First-principles data

compound & space group & system & measured & functional & remark & total (electronic + ionic) dielectric constant \\
\hline
MgPdO3 & R-3 & - & - & PBEsol & - & 11.2 \\
ZnBiO2I & I4mm & - & - & r²SCAN+D4 & - & 30.8 \\
K2LaYO4 & P2/m & +3.38% shear strain between [010] and [001] & - & r²SCAN+D3(BJ) & - & 15.6 \\
ordered Zn1.5Cd0.5OS & C2 & +3% biaxial strain in the (001) plane, other dimensions held & - & r2SCAN & doubtful & 11.3 \\
ordered KSe0.5S0.5 & P63mc & +3% biaxial strain in the (0001) plane & - & r2SCAN & - & 7.2 \\
BeGaAlSe4 & I-4 & - & - & PBEsol & - & 9.8 \\
TiGeSi2O8 & Immm & -1.6% biaxial strain in the (001) plane & - & PBEsol & - & 20.9 \\
KRb3AuICl2 & Pm & - & - & r²SCAN+D3(BJ)-ATM & - & 5.2 \\
YAgS2 & P3m1 & - & - & PBEsol & - & 14.3 \\
Na2BaSrAs2 & P-4m2 & - & - & PBEsol+D3(BJ) & doubtful & 10.3 \\
OsAsSb & Pmn21 & - & - & PBEsol & doubtful & 34.5 \\
ordered Hf0.75Ti0.25O2 & C2/m & - & - & r²SCAN+D3(BJ) & - & 63.8 \\
Lu2Hf2O5Se2 & I4/mmm & - & - & r²SCAN+D3(BJ) & - & 16.4 \\
ordered Ba0.25Sr0.5Ca0.25O & Cmmm & -0.8% biaxial strain in the (001) plane & - & r2SCAN & - & 20.5 \\
CdS (cadmium sulfide) & P42/mnm & - & CdS (P63mc): static permittivity = 8.7 (300 K) & r²SCAN+D4 & - & 8.4 \\
pyrochlore cadmium pyrotantalate & - & - & - & r²SCAN+D3(BJ)-ATM & - & 99.0 \\